Calculated properties

a-HfO2 functionalized with OH at 6.7 groups/nm², surface Hf atom (bonded to 6 O, and to Br of the adsorbate; 3.1 Å below the adsorbate-free surface's top heavy atom) beside reacted SiBr4 (split into Br3Si (on O) and Br (on Hf)), coverage 0.84 × 10¹⁴ cm⁻²
functional: HSE06 ΔSCF on r2SCAN+rVV10 geometries
remark: its lab check passed, but had no case like this; one small patch, and a learned potential made the glass; other products may be lower; less sure for a transition metal in a compound
Hf 4f7/2 BE shift from the substrate signal: 0.58 eV